Compound, Space group, Case, Theory, Remark, Result, experimental value
Rb₃SnO₃(NH₂), P1̄, -, r2SCAN meta-GGA, -, total magnetic moment per atom 0.00 Bohr magnetons per atom, -
Ir₃Si₂, P3̄m1, temperature: 1600, "PET-MAD, by classical dynamics", -, mean αL (300–1600 K) from uMLIP molecular dynamics 9.3 10⁻⁶/K, -
RbB₆ (rubidium hexaboride), Pm3̄m, -, r2SCAN meta-GGA, -, B0 138 GPa, -
Sc₄Nb₄(PO₄)₈(SO₄)₃(SeO₄), P1, -, r²SCANh, -, calculated smallest direct gap 3.95 eV; calculated band gap including spin-orbit coupling 3.94 eV; crystallographic density Dx 2.93 g/cm3; signed distance to the hull of all other phases (positive above) 31 meV/atom, -
ordered ZnSnSb₁.₅P₀.₅, C2, O interstitial (Oᵢ), r²SCAN+rVV10, -, binding energy Eb of one inserted O atom 1.81 eV; volume change on inserting one O atom 17.1 Å3; change in total magnetic moment of the cell on adding one O atom 0.00 μ_B, -
fluorite-type CoSi2, Fm-3m, -, r2SCAN meta-GGA, -, crystallographic density Dx 5.09 g/cm3; signed distance to the hull of all other phases (positive above) -82 meV/atom; cohesive energy 5.09 eV atom⁻¹; density of states at the Fermi level 0.32 per eV per atom, "density 4.96 g/cm³ (X-ray), cohesive energy 341.1 kcal/mol (latent heat of sublimation)"
Ag2SnTeSe2, Cmc21, (101) surface, r²SCAN+rVV10, -, specific surface energy 0.38 J/m^2, -
In₈CrSi₇O₂₈, Cm, -, B3LYP, the magnetic order is undecided, total magnetic moment per atom 0.05 Bohr magnetons per atom, -
Y₄CI₅(001) surface, C2/m, -, r²SCAN+rVV10, -, vacuum work function 3.97 eV, -
NaTaN₂, R3̄m, -, r2SCAN meta-GGA, -, ΔEf -1.13 eV atom⁻¹, -
Ti₃Nb₂Ge₃(101̄2) surface, P6₃/mcm, -, r2SCAN meta-GGA, -, vacuum work function 4.25 eV, -
Na2Zn2O3, P43212, -, HSE06 hybrid DFT, -, total magnetic moment per atom 0.00 Bohr magnetons per atom, -
CoAl2O4, Fd-3m, -, r²SCAN+U, -, B0 211 GPa, -
TaGe(100) surface, P2₁3, -, DFT (PBEsol), -, specific surface energy 2.14 J/m^2, -
Zr₃AlC₄, Pm3̄m, -, r2SCAN meta-GGA, -, V/N 12.5 Å^3/atom, -
Sr₂ZnAl(0001) surface, R3m, -, r2SCAN meta-GGA, -, specific surface energy 0.26 J/m^2, -